Simulation summary

| crystal | space group | system | method | result |
|---|---|---|---|---|
| zinc-blende AlAs(110) surface | - | 12.2 Å thick film | GGA-PBE | average distance from each atom to its closest neighbor 2.463 Å; slab thickness d between the centres of the outermost atoms 10.60 Å; minimum nearest-neighbour distance 2.446 Å |
| TiSSe | P3m1 | 2D slab, 4 monolayers | PBE+D3(BJ) | average distance from each atom to its closest neighbor 2.451 Å; vertical height h between the lowest and highest atoms 20.31 Å; average spacing between neighboring layers 5.769 Å |
| Zn2PBr | P3m1 | 2D slab, 2 monolayers | r2SCAN+D3(BJ) | average distance from each atom to its closest neighbor 2.353 Å; vertical height h between the lowest and highest atoms 10.54 Å; average spacing between neighboring layers 6.868 Å |
| Co2NiSi6(10-10) surface | P-3m1 | 6.6 Å thick film | GGA-PBE | average distance from each atom to its closest neighbor 2.286 Å; slab thickness d between the centres of the outermost atoms 5.395 Å; minimum nearest-neighbour distance 2.270 Å |
| Mn2FeSn(100) surface | Ama2 | 4.2 Å thick film | GGA-PBEsol | average distance from each atom to its closest neighbor 2.521 Å; slab thickness d between the centres of the outermost atoms 2.933 Å; minimum nearest-neighbour distance 2.323 Å |
| Pb3SSeTe | I4mm | (110) surface, 9.3 Å film | GGA-PBEsol | average distance from each atom to its closest neighbor 2.881 Å; slab thickness d between the centres of the outermost atoms 6.373 Å; minimum nearest-neighbour distance 2.727 Å |
| ordered In0.5Al0.5N(010) surface | Cm | 5.0 Å thick film | r²SCAN | average distance from each atom to its closest neighbor 1.903 Å; slab thickness d between the centres of the outermost atoms 3.566 Å; minimum nearest-neighbour distance 1.800 Å |
| α-MoSi2 | I4/mmm | (110) surface, 6.8 Å film | GGA-PBE | average distance from each atom to its closest neighbor 2.568 Å; slab thickness d between the centres of the outermost atoms 4.531 Å; minimum nearest-neighbour distance 2.535 Å |
| rock-salt LiI(110) surface | - | 10.5 Å thick film | GGA-PBEsol | average distance from each atom to its closest neighbor 2.834 Å; slab thickness d between the centres of the outermost atoms 8.483 Å; minimum nearest-neighbour distance 2.748 Å |
| rock-salt LiCl(110) surface | - | 3.6 Å thick film | GGA-PBEsol | average distance from each atom to its closest neighbor 2.287 Å; slab thickness d between the centres of the outermost atoms 1.931 Å; minimum nearest-neighbour distance 2.287 Å |
| rock-salt TiN | Fm-3m | (001) surface, 8.4 Å film | GGA-PBEsol | average distance from each atom to its closest neighbor 2.023 Å; slab thickness d between the centres of the outermost atoms 6.389 Å; minimum nearest-neighbour distance 1.950 Å |
| ordered Hf0.5Zr0.5N(110) surface | P4/mmm | 11.3 Å thick film | GGA-PBEsol | average distance from each atom to its closest neighbor 2.216 Å; slab thickness d between the centres of the outermost atoms 9.246 Å; minimum nearest-neighbour distance 2.142 Å |